Calculated properties

Task: estimate the PBE0-D3(BJ) on r2SCAN+rVV10 geometries result for the reaction Ta-N + HCl → Ta-Cl + H-N of one molecule with one Ta-N bond in glassy Ta<sub>3</sub>N<sub>5</sub> (attack at the Ta of one TaN6 unit, on a typical 2.12 Å bond whose leaving N is shared by 4 Ta at 88°, 99° and 171° to it) (remark: the same calculation in r2SCAN+rVV10 missed its lab check on reaction energies; a learned potential made the glass; other bonds change too; the search is unsure in glasses with a metal; the molecule splits at another bond first; the attacked bond doesn't fully break).
Answer: reaction energy (from the free gas and the empty glass, negative if favourable) 0.98 eV